a-InGaZnO4 model prepared by cooling at 270 K/ps, H atom (neighbours Ga at 1.71 Å (which has 4 O), In at 1.97 Å (5 O); nearest O at 2.42 and 2.52 Å) at an O vacancy holding one H (charge +1; as H on metal; the missing O was bonded to 2 In and 2 Ga; nearest metals Ga at 1.8 Å, In at 2.1 Å, Ga at 2.3 Å, In at 2.5 Å and In at 3.6 Å) by HSE06 on r²SCAN geometries (remark: such values missed their lab check, which had only other elements; a learned potential made the glass) → ²H quadrupolar coupling constant (C_Q) 0.076 MHz, electric-field-gradient (EFG) asymmetry η 0.04